[harmonic transition-state theory on rev-vdW-DF2] the reaction MoON* → MoN* + O* on Mo/N-terminated β-Mo2N(001) (remark: this method missed its lab check on barriers): log10 of the forward rate constant in s⁻¹ at 200 °C = 0.2, log10 of the forward rate constant in s⁻¹ at 300 °C = 2.5, log10 of the forward rate constant in s⁻¹ at 400 °C = 4.0, common logarithm of the rate constant of the back reaction in s⁻¹ per site, at 300 °C and unit coverages = 9.3
[r²SCAN+rVV10] Br-substituted hydroxylated β-Ga₂O₃(010) (0.7 OH/nm² replaced, out of 5.8 terminal and 5.8 bridging OH/nm²), reaction OH(surface) + 1/2 Br2(g) → Br(surface) + 1/2 O2(g) + 1/2 H2(g), 1.37 nm² cell (remark: not checked against measurements): mean energy of reaction for building up this coverage from zero = 1.24 eV
[r²SCAN-D4//ωB97X-D3(BJ)] SnH⁺ + NH₂ + 2e⁻ channel in electron ionization of gas-phase SnH(NH₂) (remark: not checked against measurements): thermochemical threshold at 0 K = 10.55 eV
[RPBE//rev-vdW-DF2] MoCl₄* + AlH₂* → AlH₂Cl* + MoCl₃* on Mo(110) (remark: this method puts whole depositions too far uphill): energy change of the surface reaction, each species adsorbed on its own = -0.06 eV